Computed values

[PBE0-D3(BJ)//ωB97X-D3(BJ)] gas-phase dissociation CH3CF=CH2 → CH2=CF + CH3, parent molecule: 2-fluoropropene (remark: not checked against measurements): bond dissociation energy at 0 K = 4.44 eV
[transition-state theory on r2SCAN+rVV10 (no better than guessing on published processes)] W(110) (bare) against a-Si3N4 terminated by NH2 at 4.3 per nm² and NH at 4.3 per nm², initial uptake of HfCl4 after the inhibitor benzaldehyde (100 Pa; a layer with a one-molecule gap in each cell wherever it stays), precursor partial pressure 10 Pa (remark: this method missed its lab check on sticking probabilities; first steps on ideal surfaces, not a film's selectivity; one patch of a glass that a learned potential made; the slab has a lower form; this approach missed its lab check on selectivity; uptake on Si3N4 may be too high; uptake on W(110) may be too high): log10 of the relative uptake rate on W(110) versus Si3N4 at 150 °C = 0.0, log10 of the relative uptake rate on W(110) versus Si3N4 at 250 °C = 0.0, log10 of the relative uptake rate on W(110) versus Si3N4 at 350 °C = 0.0